Computed values

Formula  Space group  Theory  Remark  Energy of mixing from ScF3 and YF3 in the Pm-3m structure [meV/atom]
YScF6  Fm-3m, cubic  PBE  doubtful: it includes the strain energy of another functional's geometry  -2.535